First-principles data

DFT-r2SCAN predicts that PtRh2Zn (No. 65) has a volume per atom of 14 Å3/atom.

DFT-r2SCAN gives Rh2Au3 (No. 139) a volume per atom of 16 Å3/atom.

N12 predicts that NaBaSF (P4/nmm) has a volume per atom of 22 Å3/atom.

DFT (LDA) gives Sc2TiGeO7 (Cm) a volume per atom of 12 Å3/atom.